Calculated properties

* (10-11) Y2Pt6P surface (R-3m, #166), 14.0 Å thick: HISS (remark: doubtful: it includes the strain energy of another functional's geometry) surface energy 1.43 J/m2
* (11-20) SrPdSb surface (P-6m2, #187), 11.3 Å thick: PET-OMat-S (machine-learned potential) surface energy 0.75 J/m2
* (110) lutetium pyrogermanate surface (C2/m, #12), 16.1 Å thick: HSE06 hybrid DFT surface energy 0.96 J/m2
* (110) RbKCl2 surface (Fm-3m, #225), 10.8 Å thick: PBEsol+D3 (remark: doubtful: it includes the strain energy of another functional's geometry) surface energy 0.43 J/m2
* (001) MnCo5Ga6 surface (Immm, #71), 18.0 Å thick: r2SCAN meta-GGA surface energy 1.38 J/m2
* (010) Ta2Se3 surface (P21/m, #11), 6.7 Å thick: HSE12 (remark: doubtful: it includes the strain energy of another functional's geometry) surface energy 0.80 J/m2
* (001) Lu2TiO5 surface (Cmcm, #63), 15.4 Å thick: r²SCAN+D3(BJ)-ATM surface energy 1.67 J/m2
* Pb5Se4Te (Immm), (010) surface, 9.3 Å film: r2SCAN meta-GGA surface energy 0.26 J/m2
* (11-20) IrCo2AgAl4 surface (R-3m, #166), 10.4 Å thick: SevenNet-l3i5 (machine-learned potential) surface energy 1.41 J/m2
* (100) LaFeCoB2 surface (I-4m2, #119), 5.4 Å thick: HSE06 hybrid DFT (remark: doubtful: it includes the strain energy of another functional's geometry) surface energy 2.56 J/m2
* (010) Ti3Ir2NiInAl2 surface (Amm2, #38), 6.2 Å thick: HSE06 hybrid DFT (remark: doubtful: it includes the strain energy of another functional's geometry) surface energy 2.88 J/m2
* (100) Rb2MgCl2I2 surface (I4/mmm, #139), 10.2 Å thick: DFT (PBEsol) surface energy 0.19 J/m2
* (001) IrAl3 surface (Cmcm, #63), 12.7 Å thick: r²SCAN+rVV10 (remark: doubtful: it includes the strain energy of another functional's geometry) surface energy 2.16 J/m2
* (100) calcium stannate surface (Pnma, #62), 5.7 Å thick: r2SCAN meta-GGA surface energy 1.33 J/m2
* (110) CaBi surface (P4/mmm, #123), 10.5 Å thick: HSE06 hybrid DFT (remark: doubtful: it includes the strain energy of another functional's geometry) surface energy 0.40 J/m2
* Ba2AlSiP (P21/m), (010) surface, 13.0 Å film: r2SCAN meta-GGA surface energy 0.76 J/m2